[GGA-PBEsol] CsHgInCl₆ in #149 (remark: without LO-TO splitting): maximum zone-center phonon frequency (no LO-TO splitting) = 260 1/cm
[GGA-PBEsol] Zn2AlPN4 in I-4 (remark: without LO-TO splitting): maximum zone-center phonon frequency (no LO-TO splitting) = 883 1/cm